Computed values

ZnInGaO$_4$ (space group R3m), tantalum at the indium position ($\mathrm{Ta_{In}}$), ordered structure, +2 charge state, defect concentration 1×10²⁰ cm⁻³, electron-phonon scattering neglected / PBEsol (partly with r2SCAN force constants) + T-matrix and Boltzmann transport (remark: the same calculation in r2SCAN missed its lab check on dopants that give free carriers; the defect's scattering is probably a little low; the real, disordered material conducts heat much less well) / average phonon-defect relaxation rate 1/τ at 0.5 THz, force-constant change only 0.019 ns⁻¹ / average phonon-defect relaxation rate 1/τ at 1 THz, force-constant change only 0.26 ns⁻¹ / average phonon-defect relaxation rate 1/τ at 1.5 THz, force-constant change only 2.0 ns⁻¹ / average phonon-defect relaxation rate 1/τ at 2 THz, force-constant change only 43 ns⁻¹ / average phonon-defect relaxation rate 1/τ at 3 THz, force-constant change only 46 ns⁻¹ / average phonon-defect relaxation rate 1/τ at 4 THz, force-constant change only 74 ns⁻¹
monoclinic HfO$_2$, niobium at the hafnium position ($\mathrm{Nb_{Hf}}$), [defect] = 1×10²⁰ cm⁻³, q = +1, ignoring scattering from mobile carriers / r2SCAN + T-matrix and Boltzmann transport (remark: this method missed its lab check on dopants that give free carriers; the defect's scattering is probably a little low; the host's anharmonic force constants fit less well than usual) / average phonon-defect relaxation rate 1/τ at 1.5 THz, force-constant change only 0.27 ns⁻¹ / average phonon-defect relaxation rate 1/τ at 2 THz, force-constant change only 1.0 ns⁻¹ / average phonon-defect relaxation rate 1/τ at 3 THz, force-constant change only 7.2 ns⁻¹ / average phonon-defect relaxation rate 1/τ at 4 THz, force-constant change only 13 ns⁻¹ / average phonon-defect relaxation rate 1/τ at 6 THz, force-constant change only 18 ns⁻¹ / average phonon-defect relaxation rate 1/τ at 8 THz, force-constant change only 28 ns⁻¹
monoclinic Ga$_2$O$_3$, sodium at the gallium position ($\mathrm{Na_{Ga}}$), 1×10²⁰ defects per cm³ on octahedral gallium sites, each of charge -2, ignoring scattering by free electrons and holes / r2SCAN + T-matrix and Boltzmann transport (remark: this method missed its lab check on dopants that give free carriers; the defect's scattering is probably a little low) / average phonon-defect relaxation rate 1/τ at 1.5 THz, force-constant change only 1.5 ns⁻¹ / average phonon-defect relaxation rate 1/τ at 2 THz, force-constant change only 6.2 ns⁻¹ / average phonon-defect relaxation rate 1/τ at 3 THz, force-constant change only 48 ns⁻¹ / average phonon-defect relaxation rate 1/τ at 4 THz, force-constant change only 75 ns⁻¹ / average phonon-defect relaxation rate 1/τ at 6 THz, force-constant change only 80 ns⁻¹
3C-SiC, beryllium at the carbon position ($\mathrm{Be_{C}}$), charge state 0, 2 unpaired spins, defect concentration 1e20 cm⁻³ / r2SCAN + T-matrix and Boltzmann transport (remark: this method missed its lab check; leaves out scattering by the defect's spin or reorientation) / average phonon-defect relaxation rate 1/τ at 2 THz, force-constant change only 1.6 ns⁻¹ / average phonon-defect relaxation rate 1/τ at 3 THz, force-constant change only 14 ns⁻¹ / average phonon-defect relaxation rate 1/τ at 4 THz, force-constant change only 120 ns⁻¹ / average phonon-defect relaxation rate 1/τ at 6 THz, force-constant change only 240 ns⁻¹ / average phonon-defect relaxation rate 1/τ at 8 THz, force-constant change only 200 ns⁻¹ / average phonon-defect relaxation rate 1/τ at 12 THz, force-constant change only 120 ns⁻¹
zincblende GeSi, hydrogen at an interstitial site ($\mathrm{H_{i}}$), ordered structure, -1 charge state, defect concentration 1×10²⁰ cm⁻³, electron-phonon scattering neglected / PBEsol (partly with r2SCAN force constants) + T-matrix and Boltzmann transport (remark: the same calculation in r2SCAN missed its lab check on dopants that give free carriers; from a small supercell, whose images affect the defect strongly; the real, disordered material conducts heat much less well) / average phonon-defect relaxation rate 1/τ at 0.5 THz, force-constant change only 0.0070 ns⁻¹ / average phonon-defect relaxation rate 1/τ at 1 THz, force-constant change only 0.13 ns⁻¹ / average phonon-defect relaxation rate 1/τ at 1.5 THz, force-constant change only 0.97 ns⁻¹ / average phonon-defect relaxation rate 1/τ at 2 THz, force-constant change only 15 ns⁻¹ / average phonon-defect relaxation rate 1/τ at 3 THz, force-constant change only 44 ns⁻¹ / average phonon-defect relaxation rate 1/τ at 4 THz, force-constant change only 27 ns⁻¹
AlN, zinc at an interstitial site ($\mathrm{Zn_{i}}$), neutral point defects, number density 1·10²⁰ cm⁻³ / PBEsol (partly with r2SCAN force constants) + T-matrix and Boltzmann transport (remark: the same calculation in r2SCAN missed its lab check) / average phonon-defect relaxation rate 1/τ at 2 THz, force-constant change only 0.44 ns⁻¹ / average phonon-defect relaxation rate 1/τ at 3 THz, force-constant change only 3.1 ns⁻¹ / average phonon-defect relaxation rate 1/τ at 4 THz, force-constant change only 37 ns⁻¹ / average phonon-defect relaxation rate 1/τ at 6 THz, force-constant change only 130 ns⁻¹ / average phonon-defect relaxation rate 1/τ at 8 THz, force-constant change only 170 ns⁻¹ / average phonon-defect relaxation rate 1/τ at 12 THz, force-constant change only 160 ns⁻¹
ZnO, zirconium at the zinc position ($\mathrm{Zr_{Zn}}$), [defect] = 1×10²⁰ cm⁻³, q = +2, ignoring scattering from mobile carriers / HSE06 (partly with r2SCAN force constants) + T-matrix and Boltzmann transport (remark: the same calculation in r2SCAN missed its lab check on dopants that give free carriers; the defect's scattering is probably a little low; the change in the bonds probably reaches beyond the atoms calculated) / average phonon-defect relaxation rate 1/τ at 1.5 THz, force-constant change only 30 ns⁻¹ / average phonon-defect relaxation rate 1/τ at 2 THz, force-constant change only 66 ns⁻¹ / average phonon-defect relaxation rate 1/τ at 3 THz, force-constant change only 40 ns⁻¹ / average phonon-defect relaxation rate 1/τ at 4 THz, force-constant change only 39 ns⁻¹
MgO, bismuth at the magnesium position ($\mathrm{Bi_{Mg}}$), [defect] = 1×10²⁰ cm⁻³, q = +1, ignoring scattering from mobile carriers / HSE06 (partly with r2SCAN force constants) + T-matrix and Boltzmann transport (remark: the same calculation in r2SCAN missed its lab check on dopants that give free carriers; the defect's scattering is probably a little low) / average phonon-defect relaxation rate 1/τ at 2 THz, force-constant change only 0.19 ns⁻¹ / average phonon-defect relaxation rate 1/τ at 3 THz, force-constant change only 1.4 ns⁻¹ / average phonon-defect relaxation rate 1/τ at 4 THz, force-constant change only 6.7 ns⁻¹ / average phonon-defect relaxation rate 1/τ at 6 THz, force-constant change only 81 ns⁻¹ / average phonon-defect relaxation rate 1/τ at 8 THz, force-constant change only 170 ns⁻¹ / average phonon-defect relaxation rate 1/τ at 12 THz, force-constant change only 220 ns⁻¹
bixbyite In2O3 (space group Ia-3), interstitial Mg, charge +2, no free-carrier scattering, 1e20 defects/cm³ / PBEsol (partly with r2SCAN force constants) + T-matrix and Boltzmann transport (remark: the same calculation in r2SCAN missed its lab check on dopants that give free carriers; the defect's scattering is probably a little low) / average phonon-defect relaxation rate 1/τ at 0.5 THz, force-constant change only 0.025 ns⁻¹ / average phonon-defect relaxation rate 1/τ at 1 THz, force-constant change only 0.52 ns⁻¹ / average phonon-defect relaxation rate 1/τ at 1.5 THz, force-constant change only 3.8 ns⁻¹ / average phonon-defect relaxation rate 1/τ at 2 THz, force-constant change only 18 ns⁻¹ / average phonon-defect relaxation rate 1/τ at 3 THz, force-constant change only 100 ns⁻¹ / average phonon-defect relaxation rate 1/τ at 4 THz, force-constant change only 110 ns⁻¹
rutile SnO2 (space group P42/mnm), Zr on Sn's site, neutral, 1e20 defects/cm³ / HSE06 (partly with r2SCAN force constants) + T-matrix and Boltzmann transport (remark: the same calculation in r2SCAN missed its lab check) / average phonon-defect relaxation rate 1/τ at 1.5 THz, force-constant change only 0.20 ns⁻¹ / average phonon-defect relaxation rate 1/τ at 2 THz, force-constant change only 1.4 ns⁻¹ / average phonon-defect relaxation rate 1/τ at 3 THz, force-constant change only 45 ns⁻¹ / average phonon-defect relaxation rate 1/τ at 4 THz, force-constant change only 24 ns⁻¹ / average phonon-defect relaxation rate 1/τ at 6 THz, force-constant change only 10 ns⁻¹ / average phonon-defect relaxation rate 1/τ at 8 THz, force-constant change only 19 ns⁻¹
Si, substitutional hafnium ($\mathrm{Hf_{Si}}$), neutral, Hf relaxed off-center, defect concentration 1 × 10²⁰ cm⁻³ / r2SCAN + T-matrix and Boltzmann transport (remark: this method missed its lab check) / average phonon-defect relaxation rate 1/τ at 1 THz, force-constant change only 0.32 ns⁻¹ / average phonon-defect relaxation rate 1/τ at 1.5 THz, force-constant change only 2.0 ns⁻¹ / average phonon-defect relaxation rate 1/τ at 2 THz, force-constant change only 14 ns⁻¹ / average phonon-defect relaxation rate 1/τ at 3 THz, force-constant change only 100 ns⁻¹ / average phonon-defect relaxation rate 1/τ at 4 THz, force-constant change only 170 ns⁻¹ / average phonon-defect relaxation rate 1/τ at 6 THz, force-constant change only 110 ns⁻¹
c-BN, germanium at the boron position ($\mathrm{Ge_{B}}$), [defect] = 1×10²⁰ cm⁻³, q = +1, ignoring scattering from mobile carriers / HSE06 (partly with r2SCAN force constants) + T-matrix and Boltzmann transport (remark: the same calculation in r2SCAN missed its lab check on dopants that give free carriers; the defect's scattering is probably a little low; from a small supercell, whose images affect the defect strongly) / average phonon-defect relaxation rate 1/τ at 3 THz, force-constant change only 0.031 ns⁻¹ / average phonon-defect relaxation rate 1/τ at 4 THz, force-constant change only 0.10 ns⁻¹ / average phonon-defect relaxation rate 1/τ at 6 THz, force-constant change only 0.62 ns⁻¹ / average phonon-defect relaxation rate 1/τ at 8 THz, force-constant change only 2.5 ns⁻¹ / average phonon-defect relaxation rate 1/τ at 12 THz, force-constant change only 25 ns⁻¹ / average phonon-defect relaxation rate 1/τ at 16 THz, force-constant change only 80 ns⁻¹
AlAs, selenium at the arsenic position ($\mathrm{Se_{As}}$), [defect] = 1×10²⁰ cm⁻³, q = +1, ignoring scattering from mobile carriers / HSE06 (partly with r2SCAN force constants) + T-matrix and Boltzmann transport (remark: the same calculation in r2SCAN missed its lab check on dopants that give free carriers; the defect's scattering is probably a little low; the change in the bonds probably reaches beyond the atoms calculated) / average phonon-defect relaxation rate 1/τ at 0.5 THz, force-constant change only 0.00055 ns⁻¹ / average phonon-defect relaxation rate 1/τ at 1 THz, force-constant change only 0.010 ns⁻¹ / average phonon-defect relaxation rate 1/τ at 1.5 THz, force-constant change only 0.070 ns⁻¹ / average phonon-defect relaxation rate 1/τ at 2 THz, force-constant change only 0.44 ns⁻¹ / average phonon-defect relaxation rate 1/τ at 3 THz, force-constant change only 4.9 ns⁻¹ / average phonon-defect relaxation rate 1/τ at 4 THz, force-constant change only 2.8 ns⁻¹
GaAs, phosphorus at the arsenic position ($\mathrm{P_{As}}$), neutral point defects, number density 1·10²⁰ cm⁻³ / r2SCAN + T-matrix and Boltzmann transport (remark: this method missed its lab check) / average phonon-defect relaxation rate 1/τ at 0.5 THz, force-constant change only 0.00038 ns⁻¹ / average phonon-defect relaxation rate 1/τ at 1 THz, force-constant change only 0.0078 ns⁻¹ / average phonon-defect relaxation rate 1/τ at 1.5 THz, force-constant change only 0.070 ns⁻¹ / average phonon-defect relaxation rate 1/τ at 2 THz, force-constant change only 0.80 ns⁻¹ / average phonon-defect relaxation rate 1/τ at 3 THz, force-constant change only 4.2 ns⁻¹ / average phonon-defect relaxation rate 1/τ at 4 THz, force-constant change only 0.051 ns⁻¹
beta-Si$_3$N$_4$ (space group P6$_3$/m), zirconium at the silicon position ($\mathrm{Zr_{Si}}$), neutral point defects, number density 1·10²⁰ cm⁻³ / PBEsol (partly with r2SCAN force constants) + T-matrix and Boltzmann transport (remark: the same calculation in r2SCAN missed its lab check; this method makes the pure crystal's conductivity far too high) / average phonon-defect relaxation rate 1/τ at 2 THz, force-constant change only 1.8 ns⁻¹ / average phonon-defect relaxation rate 1/τ at 3 THz, force-constant change only 18 ns⁻¹ / average phonon-defect relaxation rate 1/τ at 4 THz, force-constant change only 42 ns⁻¹ / average phonon-defect relaxation rate 1/τ at 6 THz, force-constant change only 170 ns⁻¹ / average phonon-defect relaxation rate 1/τ at 8 THz, force-constant change only 140 ns⁻¹ / average phonon-defect relaxation rate 1/τ at 12 THz, force-constant change only 85 ns⁻¹
InAs, zinc at the indium position ($\mathrm{Zn_{In}}$), [defect] = 1×10²⁰ cm⁻³, q = -1, ignoring scattering from mobile carriers / HSE06 (partly with r2SCAN force constants) + T-matrix and Boltzmann transport (remark: the same calculation in r2SCAN missed its lab check on dopants that give free carriers; the defect's scattering is probably a little low; the change in the bonds probably reaches beyond the atoms calculated) / average phonon-defect relaxation rate 1/τ at 0.5 THz, force-constant change only 0.0070 ns⁻¹ / average phonon-defect relaxation rate 1/τ at 1 THz, force-constant change only 0.20 ns⁻¹ / average phonon-defect relaxation rate 1/τ at 1.5 THz, force-constant change only 2.0 ns⁻¹ / average phonon-defect relaxation rate 1/τ at 2 THz, force-constant change only 6.8 ns⁻¹
wurtzite InN (space group P63mc), Sb on In's site, charge +2, no free-carrier scattering, 1e20 defects/cm³ / PBEsol (partly with r2SCAN force constants) + T-matrix and Boltzmann transport (remark: the same calculation in r2SCAN missed its lab check on dopants that give free carriers; the defect's scattering is probably a little low; the host's gap nearly or wholly closes in this functional) / average phonon-defect relaxation rate 1/τ at 0.5 THz, force-constant change only 0.0070 ns⁻¹ / average phonon-defect relaxation rate 1/τ at 1 THz, force-constant change only 0.12 ns⁻¹ / average phonon-defect relaxation rate 1/τ at 1.5 THz, force-constant change only 0.64 ns⁻¹ / average phonon-defect relaxation rate 1/τ at 2 THz, force-constant change only 2.5 ns⁻¹ / average phonon-defect relaxation rate 1/τ at 3 THz, force-constant change only 19 ns⁻¹ / average phonon-defect relaxation rate 1/τ at 4 THz, force-constant change only 25 ns⁻¹
zincblende BAs, zinc at an interstitial site ($\mathrm{Zn_{i}}$), [defect] = 1×10²⁰ cm⁻³, q = +2, ignoring scattering from mobile carriers / PBEsol (partly with r2SCAN force constants) + T-matrix and Boltzmann transport (remark: the same calculation in r2SCAN missed its lab check on dopants that give free carriers) / average phonon-defect relaxation rate 1/τ at 1.5 THz, force-constant change only 0.13 ns⁻¹ / average phonon-defect relaxation rate 1/τ at 2 THz, force-constant change only 0.47 ns⁻¹ / average phonon-defect relaxation rate 1/τ at 3 THz, force-constant change only 3.9 ns⁻¹ / average phonon-defect relaxation rate 1/τ at 4 THz, force-constant change only 31 ns⁻¹ / average phonon-defect relaxation rate 1/τ at 6 THz, force-constant change only 75 ns⁻¹ / average phonon-defect relaxation rate 1/τ at 8 THz, force-constant change only 65 ns⁻¹
α-Al$_2$O$_3$, carbon at the aluminum position ($\mathrm{C_{Al}}$), neutral, off-center C, 1 unpaired electron, defect concentration 1×10²⁰ cm⁻³ / PBEsol (partly with r2SCAN force constants) + T-matrix and Boltzmann transport (remark: the same calculation in r2SCAN missed its lab check; leaves out scattering by the defect's spin or reorientation) / average phonon-defect relaxation rate 1/τ at 2 THz, force-constant change only 0.54 ns⁻¹ / average phonon-defect relaxation rate 1/τ at 3 THz, force-constant change only 2.9 ns⁻¹ / average phonon-defect relaxation rate 1/τ at 4 THz, force-constant change only 11 ns⁻¹ / average phonon-defect relaxation rate 1/τ at 6 THz, force-constant change only 110 ns⁻¹ / average phonon-defect relaxation rate 1/τ at 8 THz, force-constant change only 140 ns⁻¹ / average phonon-defect relaxation rate 1/τ at 12 THz, force-constant change only 170 ns⁻¹
cubic BP, molybdenum at the boron position ($\mathrm{Mo_{B}}$), [defect] = 1×10²⁰ cm⁻³, q = -1, ignoring scattering from mobile carriers / PBEsol (partly with r2SCAN force constants) + T-matrix and Boltzmann transport (remark: the same calculation in r2SCAN missed its lab check on dopants that give free carriers; from a small supercell, whose images affect the defect strongly) / average phonon-defect relaxation rate 1/τ at 1.5 THz, force-constant change only 0.11 ns⁻¹ / average phonon-defect relaxation rate 1/τ at 2 THz, force-constant change only 0.33 ns⁻¹ / average phonon-defect relaxation rate 1/τ at 3 THz, force-constant change only 1.8 ns⁻¹ / average phonon-defect relaxation rate 1/τ at 4 THz, force-constant change only 6.6 ns⁻¹ / average phonon-defect relaxation rate 1/τ at 6 THz, force-constant change only 210 ns⁻¹ / average phonon-defect relaxation rate 1/τ at 8 THz, force-constant change only 160 ns⁻¹
GaN, arsenic at the nitrogen position ($\mathrm{As_{N}}$), neutral point defects, number density 1·10²⁰ cm⁻³ / HSE06 (partly with r2SCAN force constants) + T-matrix and Boltzmann transport (remark: the same calculation in r2SCAN missed its lab check) / average phonon-defect relaxation rate 1/τ at 1 THz, force-constant change only 0.032 ns⁻¹ / average phonon-defect relaxation rate 1/τ at 1.5 THz, force-constant change only 0.18 ns⁻¹ / average phonon-defect relaxation rate 1/τ at 2 THz, force-constant change only 0.67 ns⁻¹ / average phonon-defect relaxation rate 1/τ at 3 THz, force-constant change only 6.4 ns⁻¹ / average phonon-defect relaxation rate 1/τ at 4 THz, force-constant change only 67 ns⁻¹ / average phonon-defect relaxation rate 1/τ at 6 THz, force-constant change only 50 ns⁻¹
baddeleyite (ZrO$_2$), hydrogen at an interstitial site ($\mathrm{H_{i}}$), [defect] = 1×10²⁰ cm⁻³, q = +1, ignoring scattering from mobile carriers / r2SCAN + T-matrix and Boltzmann transport (remark: this method missed its lab check on dopants that give free carriers; the defect's scattering is probably a little low; the host's anharmonic force constants fit less well than usual) / average phonon-defect relaxation rate 1/τ at 1.5 THz, force-constant change only 0.34 ns⁻¹ / average phonon-defect relaxation rate 1/τ at 2 THz, force-constant change only 0.95 ns⁻¹ / average phonon-defect relaxation rate 1/τ at 3 THz, force-constant change only 6.5 ns⁻¹ / average phonon-defect relaxation rate 1/τ at 4 THz, force-constant change only 24 ns⁻¹ / average phonon-defect relaxation rate 1/τ at 6 THz, force-constant change only 41 ns⁻¹ / average phonon-defect relaxation rate 1/τ at 8 THz, force-constant change only 57 ns⁻¹
Ge, substitutional oxygen ($\mathrm{O_{Ge}}$), defect charge -2, off-center O resembling an interstitial next to a vacancy, scattering by free carriers excluded, 1e20 defects per cm³ / r2SCAN + T-matrix and Boltzmann transport (remark: this method missed its lab check on dopants that give free carriers; rough, as its electronic state depends on the k-points; rough, as an atom is too loosely held to be harmonic; sensitive to a small gap between the defect's levels) / average phonon-defect relaxation rate 1/τ at 0.5 THz, force-constant change only 0.34 ns⁻¹ / average phonon-defect relaxation rate 1/τ at 1 THz, force-constant change only 5.4 ns⁻¹ / average phonon-defect relaxation rate 1/τ at 1.5 THz, force-constant change only 78 ns⁻¹ / average phonon-defect relaxation rate 1/τ at 2 THz, force-constant change only 120 ns⁻¹ / average phonon-defect relaxation rate 1/τ at 3 THz, force-constant change only 92 ns⁻¹ / average phonon-defect relaxation rate 1/τ at 4 THz, force-constant change only 85 ns⁻¹
cubic diamond (C), iron at an interstitial site ($\mathrm{Fe_{i}}$), [defect] = 1×10²⁰ cm⁻³, q = -2, ignoring scattering from mobile carriers / PBEsol (partly with r2SCAN force constants) + T-matrix and Boltzmann transport (remark: the same calculation in r2SCAN missed its lab check on dopants that give free carriers; from a small supercell, whose images affect the defect strongly) / average phonon-defect relaxation rate 1/τ at 4 THz, force-constant change only 1.0 ns⁻¹ / average phonon-defect relaxation rate 1/τ at 6 THz, force-constant change only 6.2 ns⁻¹ / average phonon-defect relaxation rate 1/τ at 8 THz, force-constant change only 25 ns⁻¹ / average phonon-defect relaxation rate 1/τ at 12 THz, force-constant change only 160 ns⁻¹ / average phonon-defect relaxation rate 1/τ at 16 THz, force-constant change only 260 ns⁻¹ / average phonon-defect relaxation rate 1/τ at 24 THz, force-constant change only 210 ns⁻¹